compound & symmetry & case & theory & remark & formation enthalpy [eV atom⁻¹] \\
\hline
WMoSi2C4 & P3m1 & P3m1 order with 10% unlike pairs & WC & doubtful: it includes the strain energy of another functional's geometry & 0.19 \\
CoCuPt₂ & P2/m & - & DFT-PBEsol & - & -0.02 \\
SnSiO4 & Cc & - & DFT-r2SCAN & - & -2.23 \\
Cd2SbVAs4 & Pmm2 & - & PET-OMAD-S+D3(BJ) (machine-learned potential) & - & 0.21 \\
HfV4Si3 & I4/mcm & - & rVV10 & doubtful: it includes the strain energy of another functional's geometry & -0.33 \\
dicalcium nitride (Ca₂N) & R3̄m & - & PBE+D3(BJ) & - & -0.84 \\
MoPb₂ & P6₂22 & - & DFT-r2SCAN & - & 0.70 \\
AgCrMn3O8 & C2/m & - & DFT-PBEsol & - & -1.59 \\
SBN50 (BaSrNb₄O₁₂) & P2/m & - & DFT-PBEsol & - & -2.93 \\
ordered WS₁.₂₅Se₀.₇₅ & Cm & ordered, space group Cm, 55% unlike pairs & LAK & doubtful: it includes the strain energy of another functional's geometry & -0.71 \\
SSb₃ScTe₅ & R3m & - & PBE+D3(BJ) & - & -0.42 \\
NbSi₂V & R3̄m & - & PET-OMat-S (machine-learned potential) & - & -0.12 \\